DFT results

Within r²SCAN, a substitutional Cr impurity at the Al site (Cr_Al) in YAl3N4 (space group Cm, monoclinic) (ordered alloy, Wyckoff position 2a, coordinated by 4 N at an average distance of 1.95 Å) is found to have a d_min(Cr–N), q = +3 of 1.70 Å, a displacement of Cr from the lattice site in charge state +3 of 0.06 Å, a d_min(Cr–N), q = +2 of 1.75 Å, a displacement of Cr from the lattice site in charge state +2 of 0.05 Å, a d_min(Cr–N), q = +1 of 1.80 Å and a displacement of Cr from the lattice site in charge state +1 of 0.06 Å.